| compound | symmetry | system | method | remark | result |
|---|---|---|---|---|---|
| Zn2SnO4 (P4122) with Si on 6.25% of the Zn sites (1.5×10²¹ cm⁻³) | - | periodic array of neutral dopants, site beside 4 O, at the undoped r2SCAN lattice, site symmetry 2, no spin-orbit coupling | HSE06 on r2SCAN geometries | not checked against measurements; another form is close in energy, and other methods may prefer it | band velocity relative to the undoped band's (corrected for the array's band folding, at the Fermi surface) 1.01; spectral weight kept by the unfolded band (at the Fermi surface) 93 %; share of the band on Si (at the Fermi surface) 1.1 %; share of the band on the replaced atom before doping (at the Fermi surface) 1.6 % |
| ordered Hf$_{0.5}$Zr$_{0.5}$O$_2$ | Pc, #7 | complex formed by interstitial H and interstitial H, polar orthorhombic phase, Hf and Zr in alternate (001) planes, charge -2, C1 symmetry, local vibrational mode: the highest of 6 | HSE06 at r2SCAN's lattice | - | harmonic wavenumber (96-site cell, one k-point) 1675 cm-1 |
| amorphous indium gallium oxide with an atomic In:Ga ratio of 1:5 | - | In atom (bonded to 5 O at 2.04 to 2.28 Å), defect-free, melt-quenched sample 3 | r2SCAN with semicore states | such values missed their lab check, which had only other elements; a learned potential made the glass; the sign means little, as η is near 1 | quadrupole coupling C_Q of ¹¹⁵In 286 MHz |
| the aqueous cleavage of the Al-O bond of AlCl2(H2O)-OAl(OH)2(H2O) (a cluster model of Al2O3) by H2O2 (keeping its O-O bond) | - | 3 further explicit waters, etchant at 1 mol/L, a path on which the metal first binds the new group | PBE0-D3(BJ)/SMD//B3LYP-D4 | this method missed its lab check; includes the metal's uptake of water; the metal may hold too few waters; forms with a further bridge, which can be much lower, were left out | Gibbs energy of the reactant complex relative to the separated reactants (25 °C) -24.5 kJ/mol; Gibbs energy of the first transition state relative to the separated reactants (Al-O forms and H transfer, 25 °C) 22.3 kJ/mol; Gibbs energy of the intermediate relative to the separated reactants (with the bond whole and a new group other than water on the metal, 25 °C) -13.9 kJ/mol; Gibbs energy of the second transition state relative to the separated reactants (Al-O breaks, 25 °C) 35.1 kJ/mol; Gibbs energy of the product complex relative to the separated reactants (25 °C) 4.1 kJ/mol |
| m-HfO$_2$(-111) (clean) | - | reaction Sn(NMe2)4 → Sn(NMe2)3* + NMe2* (dissociative adsorption), surface supercell of 1.31 nm² | rev-vdW-DF2//r2SCAN+rVV10 | r2SCAN+rVV10 missed its lab check on barriers; a higher saddle may lie on the way; a lower path may exist; crowded by its periodic images; the saddle covers only a later part of the step; the saddle covers only part of the step | reverse barrier 0.06 eV |
| Co impurity at the fcc Rh Σ9 (221)[1-10] symmetric tilt GB | - | taking the place of rhodium atoms, 1.15 solute atoms per square nanometre | LDA + Landauer transport | the same calculation in r2SCAN missed its lab check on pure metals' clean boundaries; what a magnetic solute adds depends strongly on the functional; may not be converged | specific resistance added to the clean boundary's -0.002 fΩ m²; specific resistance 0.404 fΩ m²; mean electron reflection probability 47.6 %; Landauer conductance per area 1.177 ×10¹⁵ S/m² |
| gaseous GeH2Et2 | - | name: diethylgermane | binary-encounter-Bethe (BEB) theory on G0W0 levels//ωB97X-D3(BJ) | this method missed its lab check | peak total electron-impact ionization cross section 16.7 Å² |
| amorphous indium gallium zinc oxide with an atomic ratio of In:Ga:Zn = 1:3:6 | - | O atom (bonded to 1 In and 3 Zn; 2.63 Å from the defect) at an O vacancy holding two H (charge 0; as two H on metals; the missing O was bonded to 3 In and 1 Zn; nearest metals Zn at 2.3 Å, In at 2.3 Å, In at 2.4 Å, In at 2.5 Å and In at 3.0 Å) | DFT-r2SCAN | such values missed their lab check; a learned potential made the glass | quadrupole coupling C_Q of ¹⁷O -2.68 MHz; field-gradient asymmetry η 0.53 |
| hafnon (hafnium orthosilicate) | - | Sb at the Hf position, total magnetic moment 0 μB for q = +1 and 1 μB for q = 0 | HISS | one charge is never the lowest (negative U); such values missed their lab check | vertical emission energy if radiative (electron capture at charge +1) 2.64 eV; vertical photoionization energy (electron release from charge 0) 5.62 eV; vertical emission energy if radiative (hole capture at charge 0) 2.58 eV; vertical photoionization energy (hole release from charge +1) 5.57 eV |
| acid hydrolysis of the Sc–N bond in the ScN cluster model Sc(OH)$_2$(H$_2$O)-NHSc(OH)$_2$(H$_2$O) by aqueous H$_3$O⁺ | - | hydrolysis in 1 M etchant with 3 extra explicit solvent waters | ωB97M-V/C-PCM//B3LYP-D4 | this method missed its lab check; includes the metal's uptake of water; the metal may hold too few waters; forms with a further bridge, which can be much lower, were left out | Gibbs energy of the reactant complex relative to the separated reactants (25 °C) -154.5 kJ/mol; Gibbs energy of the transition state relative to the separated reactants (Sc-N breaks and 2 H transfers, 25 °C) -101.4 kJ/mol; Gibbs energy of the product complex relative to the separated reactants (25 °C) -206.8 kJ/mol |
| ordered Mg$_{0.125}$Zn$_{0.875}$Se | F-43m, #216 | Br at the Se position, site 16e of an ordered alloy, neighbours 3×Zn and 1×Mg, ⟨d⟩ = 2.47 Å, most favourable growth regime, elemental-referenced chemical potentials of -1.95 eV (Br) and -1.7 eV (Se) | r2SCAN with HSE06 band edges | not checked against measurements | formation energy with Fermi level at valence band top (charge +1) -0.85 eV; formation energy with Fermi level in mid gap 0.40 eV |
| aqueous oxidation of the Si-H bond of SiF3-H by peracetic acid with HF | - | nonconcerted oxidation, 3 additional explicit H₂O, 1 M preformed etchant complex | r2SCAN-D4/SMD//B3LYP-D4 | this method missed its lab check | Gibbs energy of the product complex relative to the separated reactants (25 °C) -465.4 kJ/mol |
| Ga DB (As_2O back-bonded) near Al$_2$O$_3$/In$_{0.5}$Ga$_{0.5}$As(001) with cation termination | - | 0.5 Å into the In0.5Ga0.5As from interface 2, the lower cation-terminated (001) face of In0.5Ga0.5As against Al2O3, total charge -1, reaction: Ga-H → H in one of that atom's back bonds | r2SCAN + transition-state theory with a kT/h prefactor | one path at one site in one model; the bonds that change differ from those named; not checked against measurements | log10 of the zero-point-corrected forward rate per second (at 125 °C) -2.0; log10 of the zero-point-corrected forward rate per second (at 400 °C) 4.3; log10 of the zero-point-corrected reverse rate per second (at 125 °C) 8.7; log10 of the zero-point-corrected reverse rate per second (at 400 °C) 10.6 |
| Be-doped rock-salt ZnO (1 Be replacing Zn in 16 formula units) | - | relaxed to zero stress, R3m symmetry | DFT (LDA) | not checked against measurements | calculated band gap 1.23 eV |
| reaction Ni(iPr-amd)2* → Ni(iPr-amd)* + iPr-amd* on Al/Ni-terminated NiAl(110) precovered with 3.0 C2H5 per nm² | - | 1.64 nm² cell, iPr-amd: N,N'-diisopropylacetamidinate | harmonic transition-state theory on rev-vdW-DF2 | this method missed its lab check on clean surfaces' barriers; the surface itself rearranges; DFT didn't follow the whole path; may be too fast, as any rise to the separated fragments isn't counted | log10 of the forward rate constant in s⁻¹ (200 °C) 8.5; log10 of the forward rate constant in s⁻¹ (300 °C) 9.3; log10 of the forward rate constant in s⁻¹ (400 °C) 9.9 |
| amorphous indium zinc oxide with an atomic In:Zn ratio of 1:2 | - | Zn atom (bonded to 3 O; to 4 O without the defect; 1.75 Å from the defect) at an O vacancy holding one H (charge -1; as H on metal; the missing O was bonded to 4 Zn; nearest metals Zn at 1.7 Å, Zn at 1.7 Å, Zn at 1.9 Å, Zn at 2.3 Å and Zn at 3.2 Å) | DFT-r2SCAN | such values missed their lab check; a learned potential made the glass; it may ionize in a larger cell; metals trap two of the electrons, and in HSE06 such forms are almost never as stable as charge +1 | quadrupole coupling C_Q of ⁶⁷Zn 12.4 MHz; field-gradient asymmetry η 0.66 |